We ran HSE06 on Ba2O5Y2 in No. 123 and found that its calculated VBM–CBM gap is 3.56 eV.
We ran PET-MAD-S 1.6 (machine-learned potential) on CaF6MgRb2 in No. 225 (remark: without LO-TO splitting) and found that its highest optical phonon frequency at Γ is 478 cm⁻¹.
When Ta4VCr5 in P4/mmm is calculated with r²SCAN+rVV10, the ΔHf is 0.10 eV/atom.
When Pb5S3SnTe3 in No. 156 is calculated with r2SCAN (remark: doubtful), the effective mass of electrons is 0.29 m0.